DFT results

With LDA+U, we obtain for CoNiF2Br2 in Pm a magnetic moment per atom of 0.83 μ_B/atom.